{"formula": "solid Ba(C5Me5)2(thf)2", "case": "molecular crystal, space group C2/c, 4 formula units per primitive cell", "xc": "r2SCAN-D4//rev-vdW-DF2", "remark": "the same calculation in rev-vdW-DF2 missed its lab check on differences between like compounds; melting and decomposition are ignored; this method overstates metal-organics' vapor pressures, on average over tenfold", "log10(p_vap/Pa) at 25 °C": -8.7, "log10(p_vap/Pa) at 200 °C": 1.9, "log10(p_vap/Pa) at 250 °C": 3.6, "log10(p_vap/Pa) at 300 °C": 5.0, "sublimation temperature T_sub at a vapour pressure of 1 mmHg [K]": 479}
{"formula": "gaseous Ni(NH2)2", "xc": "ωB97X-D3(BJ)", "electric dipole moment [D]": 0.00}
{"formula": "solid Pd(C9H5F5NO)2 (C9H5F5NO has SMILES [O-]C(=Cc1ccccn1)C(F)(F)C(F)(F)F)", "case": "molecular crystal, space group P21/c, 2 formula units per primitive cell", "xc": "rev-vdW-DF2", "remark": "this method missed its lab check on differences between like compounds; melting and decomposition are ignored; this method overstates metal-organics' vapor pressures, on average over tenfold; this functional's sublimation energies depend on the pseudopotentials", "log10(p_vap/Pa) at 25 °C": -7.7, "log10(p_vap/Pa) at 150 °C": 0.2, "log10(p_vap/Pa) at 200 °C": 2.1, "log10(p_vap/Pa) at 250 °C": 3.7, "sublimation temperature T_sub at a vapour pressure of 1 mmHg [K]": 474}
{"formula": "missing O atom near the interface of an Al2O3 film on GaN(0001)", "case": "1.1 Å into the amorphous Al2O3 from interface 2, the N face, (000-1), of GaN against Al2O3", "xc": "HSE06 hybrid DFT", "remark": "one site in one model; a nearby site is lower; a lower state of another sort isn't counted; a lower structure may be missing; this method missed its lab check", "thermodynamic charge-state transition energy (+2/+1) from the valence band top of GaN [eV]": 1.23}